substrate-free 1L 2H-WS$_2$ with one Sc adatom by DFT-HSE06 (remark: such sites, shapes and spins missed their lab check) → height of the Sc atom above the outermost atomic plane (q = +1) 1.72 angstrom, net Bader charge of Sc in the +1 charge state 1.27 e, M$_{tot}$ (spin only, q = 0) 3 μ_B, minimum Sc–S distance for defect charge 0 2.53 angstrom, height of the Sc atom above the outermost atomic plane (q = 0) 1.76 angstrom, net Bader charge of Sc in the 0 charge state 1.04 e